{"formula": "Ga0.938Mo0.062N", "sg": "P63mc", "case": "random alloy", "xc": "r²SCAN", "average volume per atom [Å³/atom]": 11.5}
{"formula": "V1.25Ru0.75O5", "sg": "Pmmn", "case": "disordered solid solution", "xc": "r²SCAN+rVV10", "average volume per atom [Å³/atom]": 12.0}
{"formula": "Mn0.25Fe0.75Sn2", "sg": "I4/mcm", "case": "disordered solid solution", "xc": "r²SCAN", "average volume per atom [Å³/atom]": 19.5}
{"formula": "monoclinic HgSbAs", "sg": "C2/m", "xc": "r²SCAN+rVV10", "average volume per atom [Å³/atom]": 26.8}